DFT results

r²SCAN predicts that a Zn atom (bonded to 4 O; 3.32 Å from the defect) at an O vacancy holding one H (charge +1; as H on metal; the missing O was bonded to 2 Ga and 2 Zn; nearest metals Ga at 1.8 Å, Ga at 1.9 Å, Zn at 2.6 Å, Zn at 3.3 Å and Zn at 3.6 Å) in underdense amorphous InGaZnO4 of density 5.24 g/cm³ (remark: not checked against measurements; a learned potential made the glass; without the cell's charged background, about 0.2 eV higher per unit of positive charge; with the core hole its sign may differ) has an initial-state Zn 1s binding energy relative to the average for zinc in the defect-free film of 0.27 eV and an initial-state Zn 1s core-level binding energy shift relative to the same atom in the defect-free structure of 0.23 eV.